Calculated properties

Within HSE06 on r²SCAN geometries, an O atom (bonded to 2 In and 2 Zn; to 2 In and 1 Zn without the defect; 2.73 Å from the defect) at interstitial H (charge -1; as H on metal; nearest metals Zn at 1.6 Å, In at 1.9 Å, In at 2.4 Å, In at 3.1 Å and In at 3.2 Å) in amorphous In-Ga-Zn oxide (In:Ga:Zn = 4:2:3) (remark: such values missed their lab check; a learned potential made the glass; usually not the lowest form at this charge; includes a lasting rearrangement of the glass) is found to have an oxygen-17 quadrupolar coupling C_Q of 2.06 MHz.
A Ga atom (with a share of the trapped electrons; neighbours O at 1.80, 1.86 and 1.96 Å; nearest metal Ga at 2.47 Å; 1.45 Å from the defect) at an O vacancy (charge 0; the missing O was bonded to 3 Ga; nearest metals Ga at 1.4 Å, Ga at 1.7 Å, Ga at 2.1 Å, Ga at 3.5 Å and Ga at 3.5 Å) in a-InGaZnO (In:Ga:Zn = 1:3:2) was studied in r2SCAN (remark: such values missed their lab check; a learned potential made the glass), where its ⁷¹Ga quadrupolar coupling constant C_Q equals 20.2 MHz and its EFG asymmetry parameter η equals 0.58.
Within RPBE on rescaled rev-vdW-DF2 geometries, a single B-for-Nb substitution 3.3 Å under the terminating Si plane of NbSi2(10-12) (B does not stay on-site when relaxed) (remark: the same calculation in rev-vdW-DF2 missed its lab check on pure metals; metastable, as the impurity lies lower away from the site) is found to have a substitution energy E_sub with BH3 gas minus 3/2 H2 as the B reservoir and solid Nb as the Nb reservoir of 3.06 eV.
Within ωB97M-V//r²SCAN+rVV10 with a CCSD(T) cluster correction, the reaction SiH4(g) + H* → SiH3* + H2(g) (exchange with a surface group; the molecule's Si atom gives one of its own H atoms to the leaving group, and takes the surface's) at a surface Si atom on H-terminated Si(001)-(2×1) under +3.0% in-plane strain (surface supercell of 2.51 nm²) (remark: not checked against measurements) is found to have an E_a from the adsorbed state of 2.52 eV, a transition-state energy relative to the separated reactants of 2.24 eV, an E_a,rev (from adsorbed products) of 2.39 eV and an energetic span δE, max(E_j − E_i) with state j after state i, desorption included of 2.52 eV.
The reaction SiH2Cl2(g) → SiHCl2* + H* (dissociative adsorption) at the two atoms of one dimer (bare Ge and bare Ge) on bare Si(001)-2×1 surface (surface supercell of 2.36 nm²) was studied in HSE06-D3(BJ)//r²SCAN+rVV10 (remark: not checked against measurements), where its pre-reaction adsorption energy, negative when bound equals -0.58 eV and its energy of reaction, from isolated reactants to product equals -1.87 eV.
Within r²SCAN on r²SCAN+rVV10 geometries, an N atom (bonded to 2 H, and to Si of the surface) of intact adsorbed NH2 on clean (010)-oriented NiSi surface (Pnma convention, b shorter than a and c) (θ = 0.89 nm⁻²) (remark: the thin slab distorts; the surface is metastable, as it has a lower form) is found to have a N Bader charge (ground state) of -1.64 e, a Bader atomic charge q(N) in the core-hole final state, hole charge counted of -1.44 e and an adsorbate Bader electron gain in the core-hole state (overstates charge transfer) of 0.33.
The reaction O-H* + Ru(EtCp)2 → O-Ru(EtCp)* + EtCpH (Ru(EtCp)2 = bis(ethylcyclopentadienyl)ruthenium) at a full inhibitor layer of pivalic acid (bound by tBuCOOH + OH* → C5H9O2* + H2O; 0.7 per nm²) on methylated a-SiO2 slab modeling SiOCH, bearing 2.8 Si-CH3 groups and 1.4 OH groups per nm² (supercell area 1.45 nm², p_gas = 10 Pa) was studied in transition-state theory on HSE06-D3(BJ)//r²SCAN+rVV10 (remark: not checked against measurements; one patch of a glass that a learned potential made; the slab may have a lower form; with estimated vibrations), where its log10 of the net rate per site in s⁻¹ at 150 °C, ignoring competing reactions equals -23.8, its log10 of the net rate per site in s⁻¹ at 250 °C, ignoring competing reactions equals -19.2 and its log10 of the net rate per site in s⁻¹ at 350 °C, ignoring competing reactions equals -16.2.
Within PBEsol on rescaled r²SCAN geometries, cleavage through a sheet of Sc on Ru sites in the (0001) plane of Ru (P63/mmc) (3.95 Sc per nm² or 1 per 4 primitive cells of the plane, neutral cell, cut between atomic planes 2.13 Å apart) (remark: not checked against measurements) is found to have a relaxed work of separation W_sep (both surfaces combined) of 5.28 J m-2.
Within r2SCAN, a W atom occupying a Si lattice site in rhodium silicide RhSi (Pnma) is found to have a relaxation volume in a 192-site supercell of 7.4 Å³, a distance from the point-defect atom to the closest rhodium atom of 2.41 Å, an off-center displacement of the W defect atom of 0.21 Å and a Bader charge of the W defect atom of 1.15 e.
Within r2SCAN, an O atom (bonded to 2 In and 2 Ga; 3.72 Å from the defect) at interstitial H (charge -1; as a hydroxyl; nearest metals Ga at 2.3 Å, In at 2.5 Å, In at 2.7 Å, In at 2.7 Å and In at 2.9 Å) in indium gallium oxide (amorphous, 1 In per 1 Ga) (remark: not checked against measurements; a learned potential made the glass; metals trap two of the electrons, and in HSE06 such forms are almost never as stable as charge +1; without the cell's charged background, about 0.2 eV higher per unit of positive charge; with the core hole its sign may differ) is found to have an initial-state O 1s binding energy relative to the average for oxygen in the defect-free film of 0.43 eV and an initial-state O 1s core-level binding energy shift relative to the same atom in the defect-free structure of 0.00 eV.
oxygen-deficient Y-doped rutile TiO2 (2 Ti-site Y and 1 O vacancy in 16 f.u.) (minimum-energy configuration among those examined, no residual stress, sp. gr. P1, rutile parent-cell axes (a ≤ b)) was studied in LDA (remark: not checked against measurements; the rutile cell is partly reconstructed; the rutile cell can't hold a distortion that may lower it), where its lattice parameter a equals 4.587 Å, its unit-cell edge length b equals 4.612 Å, its lattice parameter c equals 3.013 Å, its cell volume per formula unit equals 31.84 Å³ and its maximum absolute deviation of the lattice angles α, β, γ from 90° equals 2.7 degrees.
the gas-phase reaction MgEt2 + H2O → MgEt(OH) + C2H6 was studied in transition-state theory on ωB97M(2)//PBE0-D3(BJ) (remark: not checked against measurements; the reactants first form a complex; the barrier from the reactants' complex may be much higher), where its log10(k′/s⁻¹), with k′ the pseudo-first-order rate constant at 100 Pa co-reactant and 200 °C equals 6.1, its log10(k′/s⁻¹), with k′ the pseudo-first-order rate constant at 100 Pa co-reactant and 300 °C equals 5.5 and its log10(k′/s⁻¹), with k′ the pseudo-first-order rate constant at 100 Pa co-reactant and 400 °C equals 5.1.
gaseous FeH(CO)2 (name: dicarbonylhydridoiron) was studied in CCSD(T)//ωB97X-D3(BJ) (remark: not checked against measurements), where its vertical detachment energy of the anion equals 2.10 eV.
antipolar Pbca-ZrO2 with 18.8% of the host cations replaced by lutetium and 4.69% of the oxygen sites left vacant to compensate (fully relaxed, single Zr26Lu6O61 SQS) was studied in LDA (remark: not checked against measurements; the polar phase is strongly distorted; a more distorted form of the stress-free antipolar phase is lower), where its ΔE vs. Pca2_1 equals -0.9 meV per formula unit.
aqueous Si(NH2)-NH at a corner of the cage Si4(NH)6, whose other corners bear H (reactant, before attack at the bond written as a dash) was studied in ωB97M-V/SMD//B3LYP-D4, where its Si-N WBO (bond to leaving group) equals 0.74, its IAO-derived charge of the silicon center equals 1.72 e, its charge of the departing N atom in the intrinsic atomic orbital basis equals -1.20 e, its HOMO energy level (E_HOMO) equals -9.176 eV and its lowest virtual orbital energy ε_L (possibly a diffuse state) equals 0.731 eV.
substitutional Y on the Al site at the 180° domain wall lying in the (21-30) plane of wurtzite AlN (IDB* with kinks every 2½ cells, wall stepping by motion of these kinks, +4% biaxial strain perpendicular to the polar axis, charge state 0, one defect per 83 Å² of wall area) was studied in r²SCAN on r²SCAN+rVV10 geometries (remark: not checked against measurements), where its defect binding energy at the domain wall, where positive values favour binding equals 0.179 eV and its magnitude of the energy change of the defect from one domain to the other equals 0.000 eV.
Within RPBE//rev-vdW-DF2, SiH2F2(ads) → SiHF2(ads) + H(ads) on Si-terminated CoSi2(111) (remark: the saddle is mainly another motion than the bond's breaking) is found to have an activation barrier relative to the adsorbed reactant of 0.49 eV and an E_a,app (from the gas-phase reactant) of 0.58 eV.
A F atom occupying a C lattice site paired with a N atom occupying a C lattice site in 4H-SiC (4H polytype, charge 0, on the C site with 4 Si at 1.89 Å and the C site with 4 Si at 1.88 to 1.90 Å, atom: F with 2 Si at 1.64 to 1.98 Å, part of the defect) was studied in PBEsol ΔSCF on r²SCAN geometries (remark: such values missed their lab check, which had only other elements), where its F 1s core-level shift with respect to F_C in the +1 charge state equals -1.00 eV.
An O atom (bonded to 3 Al at 1.76 to 2.03 Å; 2.7 Å from the defect's centre; 5.3 Å into the amorphous Al2O3 from the electrode's outer plane) at interstitial O (3.5 Å into the amorphous Al2O3 from the electrode's outer plane) in a stack of amorphous Al2O3 between Mo(110) electrodes with 6.2 more O per nm² was studied in LAK ΔSCF on r²SCAN geometries (remark: atoms' shifts narrowly missed their lab check; one small model of the interface; the stack has a lower, rebuilt form; includes a wider rearrangement of the stack), where its change in the same atom's O 1s binding energy on introducing the defect equals -0.69 eV.
gaseous Ni(OH)(Me-amd) (name: (N,N'-dimethylacetamidinato)(hydroxo)nickel) was studied in r²SCAN-D4//ωB97X-D3(BJ) (remark: not checked against measurements; the double hybrid and the other functionals disagree), where its EA_vert equals 0.51 eV, its electron affinity E(optimized neutral) − E(optimized anion) equals 0.78 eV and its vertical detachment energy of the anion equals 1.17 eV.
Within HSE06 ΔSCF on r²SCAN geometries, a Cl atom occupying a Se lattice site paired with a N atom occupying a Se lattice site in 2H-WSe2 (2H polytype, at the measured lattice, charge 0, atom: W with 1 N at 2.00 Å, 4 Se at 2.52 to 2.54 Å and 1 Cl at 2.54 Å, 2.0 Å from the defect) (remark: such values missed their lab check, which had only other elements) is found to have a W 4f BE shift vs. pristine crystal of 0.41 eV.
An F atom (bonded to C, and to Al of the surface) of intact adsorbed CHF3 on Al2O3(0001) (α phase, clean surface) (θ = 0.73 nm⁻²) was studied in r²SCAN ΔSCF on r²SCAN+rVV10 geometries (remark: its lab check passed, but had no case like this), where its F 1s binding energy (referenced to the vacuum level of the adsorbate-free surface, calibrated to one measured line) equals 694.14 eV.
A Zn atom (bonded to 4 O; 3.15 Å from the defect) at interstitial H (charge -1; as H on metal; nearest metals Zn at 1.6 Å, Zn at 1.7 Å, Zn at 2.5 Å, Zn at 2.9 Å and Zn at 3.1 Å) in a-InGaZnO4 (low density, 5.53 g/cc) was studied in LAK on r²SCAN geometries (remark: such values missed their lab check; a learned potential made the glass; usually not the lowest form at this charge; includes a lasting rearrangement of the glass), where its ⁶⁷Zn quadrupole coupling constant (C_Q) equals -23.1 MHz.
Within r²SCAN+rVV10//rev-vdW-DF2, the elementary step CCCHCHCHO* + O* → CCCHCCHO* + OH* on Cu(111) (remark: not checked against measurements) is found to have a surface reaction energy ΔE, each adsorbate in its own cell of -0.34 eV.